Calculated properties

crystal & symmetry & case & method & remark & result \\
\hline
Ru2La3Ge3 & C2/m & -1% (010) biaxial strain & PET-OMAD-S (machine-learned potential) & - & strain-induced change in total energy 2.054 meV per atom; mean in-plane stress (negative in compression) -1.463 GPa \\
GaAlSc3N5 & Imm2 & - & DFT (PBEsol) & without LO-TO splitting & highest-frequency Γ mode without LO–TO splitting 702 1/cm \\
Ru12Al2In & I4/m & - & DFT (r2SCAN) & doubtful: the average over energy may be far from the value at the Fermi level itself, and can even change the other way & density of states N(E) averaged over approximately EF ± 0.4 eV 1.116 states/eV per atom \\
Co5Y2As2 & P4/mmm & lattice fixed to that of Y2Co5P2 & HSEsol & - & calculated electronic band gap 0.00 eV \\